We ran HSE06 hybrid DFT on monoclinic As3Cd2SbSn2 in C2, monoclinic and found that its calculated Eg^dir is 0.18 eV, its calculated band gap with SOC is 0.06 eV and its calculated direct gap Eg,dir with spin-orbit coupling included is 0.06 eV.